Simulation summary

Ti5TaCo6 [Cmmm, no. 65]; GGA-PBEsol; atomic volume 12.9 Å3/atom
ordered HgS0.5Se0.5 [I-42d, no. 122]; r²SCAN; a 6.059 Å; lattice constant c 12.09 Å
CsVS2O8 [P-3, no. 147], v_S[0], calculated in a cell of 36 atoms; GGA-PBEsol (remark: doubtful: the moment doesn't fit the electron count, so bands are partly filled on this k-mesh); theoretical widest band gap in the vicinity of the Fermi level 0.956 eV; theoretical electronic gap between occupied and empty levels 0.000 eV
GeSb2Se4 [R3m, no. 160], 2D slab, thickness 1 layer; HSE03 (remark: doubtful); ionization energy 5.78 eV
Zr5Ru [P4/mmm, no. 123], (110) slab, film 9.2 angstroms in thickness; HSE06; DOS near EF (about ±0.2 eV) 0.812 states/eV per atom
Cs2AgNbS4 [P-1, no. 2], Cd_Ag, substitution level 1/4; GGA-PBEsol (remark: doubtful: it relaxed to a cell whose proportions differ from the given one's by over 8%); ΔE_sub 0.86 eV
Ti4Co [I4/m, no. 87], (100) slab, film 3.5 angstroms in thickness; HSE06 (remark: doubtful: it includes the strain energy of another functional's geometry); surface formation energy 2.24 J/m2
RhCo2Ni3Al6 [P4/mmm], neutral Ni vacancy (site 1 of 2), 48-atom cell, from the pure elements; r2SCAN+rVV10 (remark: doubtful: it includes the strain energy of another functional's geometry); E_f 1.35 eV